At the r²SCAN on HSE06 geometries level, Ta_Hf–Y_Hf in monoclinic hafnia (charge +1, spin 1/2, about C1 symmetry, nucleus: O with 3 Hf at 2.06 to 2.17 Å, 2.6 Å from the atom with the most spin) shows a ¹⁷O quadrupolar coupling constant C_Q of -1.90 MHz and a net unpaired spin inside the atomic Voronoi polyhedron of 0.126 electrons.